First-principles data

HfZrNb4N2 (space group P21/m) (2 + 2 superlattice) was studied in r2SCAN meta-GGA, where its average distance between Hf and its 5 nearest neighbours equals 2.277 Å and its average distance between Zr and its 5 nearest neighbours equals 2.331 Å.